When Cd8Mg2SeSTe8 (space group P1) is calculated with PET-OMat-S+D3(BJ) (machine-learned potential), the G_Hill is 12.61 GPa, the aggregate Young's modulus Y (VRH) is 34.35 GPa, the maximum phonon frequency at Γ (simulation cell) is 331.6 cm⁻¹, the E_mix (ref. Cd4MgSTe4 and Cd4MgSeTe4, both Cm) is 0.092 meV/atom, the ν (Hill average) is 0.362 and the speed of sound (longitudinal, polycrystalline) is 3.310 km/s.